transition-state theory on r²SCAN+rVV10 predicts that the etch step (*Si)2(*SiF)Si• + CH3Cl(g) → (*Si)2(*SiF)SiCl + CH3(g) (the dangling bond taking Cl from CH3Cl) on Si(100)-(2×1), with one F on each dimer atom (1.18 nm² cell) (remark: this method missed its lab check on barriers; semilocal DFT tends to lower or remove radicals' barriers) has a base-10 logarithm of the reaction rate in s⁻¹ per unoccupied site, starting from the gaseous reactant at 1 Torr and 25 °C of 4.6, a base-10 logarithm of the reaction rate in s⁻¹ per unoccupied site, starting from the gaseous reactant at 1 Torr and 250 °C of 4.1, a base-10 logarithm of the reaction rate in s⁻¹ per unoccupied site, starting from the gaseous reactant at 1 Torr and 600 °C of 4.1, a log10 of the forward rate constant (s⁻¹) at 25 °C, starting from the adsorbed reactant of 8.5, a log10 of the forward rate constant (s⁻¹) at 250 °C, starting from the adsorbed reactant of 10.4 and a log10 of the forward rate constant (s⁻¹) at 600 °C, starting from the adsorbed reactant of 11.5.
transition-state theory on rev-vdW-DF2//r²SCAN+rVV10 predicts that the reaction O-H* + AlMe3 → O-AlMe2* + CH4 (first ligand exchange) on hydroxylated α-cristobalite SiO₂(101) with 4.9 single silanols per nm² (periodic surface cell, 1.63 nm²) (remark: r2SCAN+rVV10 missed its lab check on barriers) has a log₁₀ of the rate of crossing the barrier from the gas, per free site, in s⁻¹, at p = 1 Torr and T = 200 °C of 4.6, a log₁₀ of the rate of crossing the barrier from the gas, per free site, in s⁻¹, at p = 1 Torr and T = 300 °C of 3.8, a log₁₀ of the rate of crossing the barrier from the gas, per free site, in s⁻¹, at p = 1 Torr and T = 400 °C of 3.2, a base-10 logarithm of the rate constant (s⁻¹) at 100 °C, with the adsorbed state as the initial state of 8.0, a base-10 logarithm of the rate constant (s⁻¹) at 200 °C, with the adsorbed state as the initial state of 9.1 and a base-10 logarithm of the rate constant (s⁻¹) at 300 °C, with the adsorbed state as the initial state of 9.8.